Q: What does DFT-r2SCAN give for monoclinic AgO6SbSr2 (P2_1/c, #14) (300 K)?
A: The frequency below which phonons contribute 50% of κL is 58 1/cm and the frequency below which phonons contribute 90% of κL is 178 1/cm.

Q: What does DFT-r2SCAN give for triclinic B4CuLi6O10 (P-1, #2) (300 K)?
A: The frequency below which phonons contribute 50% of κL is 70 1/cm and the frequency below which phonons contribute 90% of κL is 247 1/cm.

Task: estimate the r2SCAN+rVV10 result for tetragonal AgAl3As2Te2 (P-4m2, #115) (300 K).
Answer: frequency below which phonons contribute 50% of κL 63 1/cm and frequency below which phonons contribute 90% of κL 183 1/cm

Task: estimate the DFT-r2SCAN result for rhombohedral InS6Sc3 (R3, #146) (600 K).
Answer: frequency below which phonons contribute 50% of κL 46 1/cm and frequency below which phonons contribute 90% of κL 165 1/cm